Computed values

ZnTa3B8 [P6/mmm] by PBEsol -> heat of formation -0.47 eV atom⁻¹
Ga4AlSb4As [I-4m2] by PBEsol -> heat of formation -0.13 eV atom⁻¹
AgCu2Sn [Ama2] by HSE06 (remark: doubtful: it includes the strain energy of another functional's geometry) -> heat of formation 0.02 eV atom⁻¹
ordered Sn0.4Si0.1Ge0.5 [R3m] by r2SCAN+SOC -> heat of formation 0.07 eV atom⁻¹
CaPbC4N4S4 [C2] by PET-OMAD-S (machine-learned potential) -> heat of formation -0.16 eV atom⁻¹
ZrPtNiCu [Pmmm] by SevenNet-0 (machine-learned potential) -> heat of formation -0.53 eV atom⁻¹
RbScIn2Cl6 [R3] by mBEEF (remark: doubtful: it includes the strain energy of another functional's geometry) -> heat of formation -1.79 eV atom⁻¹
Ca2NiPtGa [Imm2] by r2SCAN -> heat of formation -0.70 eV atom⁻¹